Q: What does r²SCAN+rVV10 on a learned potential's paths give for Br vacancy diffusion in EuOBr (europium oxybromide) (P4/nmm) (path: the easiest)?
A: The migration energy ΔE<sub>m</sub> is 0.69 eV.

Task: estimate the HSE result for the (010) surface of KCr5S8 (C2/m) (ending in KCr5S8 over KCr5S8, from the bulk band edges).
Answer: E<sub>vac</sub> − E<sub>CBM</sub> 4.0 eV

Q: What does HSE give for the (001) surface of Pb<sub>3</sub>SnTe<sub>4</sub> (P4/mmm) (SnTe termination above PbTe, from the bulk band edges)?
A: The valence band maximum below the vacuum level is 4.5 eV.

Q: What does r²SCAN give for a neutral Ir vacancy in Ca6Ir2Ag (Immm) (site 4i at 0 0 0.38, Ir-rich)?
A: The formation energy is 1.0 eV.

Q: What does r²SCAN with HSE06 band edges give for Al on Si's site in Ca2ThSi8O20 (I422) (in the growth that favours it most)?
A: The defect formation energy of the +1 charge state for E<sub>F</sub> at the valence band edge is 2.40 eV, the defect formation energy of the 0 charge state for E<sub>F</sub> at the valence band edge is 2.14 eV and the defect formation energy of the -1 charge state for E<sub>F</sub> at the valence band edge is 3.74 eV.

Task: estimate the r²SCAN result for a random alloy of In0.75Al1.25O3 (R-3c).
Answer: average In–O nearest-neighbor distance 2.15 Å and average Al–O nearest-neighbor distance 1.96 Å

Q: What does r²SCAN+rVV10 on a learned potential's paths give for Te vacancy diffusion in trigonal tellurium (path: the easiest that leads in all three directions)?
A: The 3D migration barrier is 0.76 eV.

Q: What does r²SCAN give for the Cu_In + In_Cu antisite pair in YCuIn (P-62m) (charge: 0)?
A: The E<sub>f</sub> (close antisite pair) is 0.82 eV.

Q: What does r²SCAN+rVV10 with HSE06 band edges give for interstitial S in Hg3ZnS4 (P-43m) (remark: further charges may be stable)?
A: The zero-phonon energy for hole capture at a centre of charge +1 is 0.53 eV and the lattice relaxation energy for hole capture by the +1 charge state is 0.88 eV.

Task: estimate the r²SCAN with HSE06 band edges result for F on O's site in SnNb2O6 (C2/c) (site 8f at 0.14 0.46 0.93) (remark: further charges may be stable).
Answer: emission FWHM at 300 K for hole capture in charge state 0 0.52 eV

Q: What does r²SCAN+rVV10 give for the neutral Se vacancy in SrMo<sub>2</sub>O<sub>5</sub>(SeO<sub>3</sub>)<sub>2</sub> (P-1) (Wyckoff position 2i (0.27, 0.77, 0.68), Se-rich limit)?
A: The formation energy is 4.4 eV.

Task: estimate the r²SCAN result for the (10-1) surface of Sr<sub>3</sub>Ga<sub>3</sub>N<sub>5</sub> (P-1) (Sr termination above Ga, from the bulk band edges).
Answer: valence band maximum below the vacuum level 2.7 eV